indium aluminum gallium selenide (In3AlGa2Se6), 2D sheet; revTPSS (remark: doubtful: it includes the strain energy of another functional's geometry); E_mix (reference: InGaSe2 and InAlSe2 sheets of the same type): -2.651 meV atom⁻¹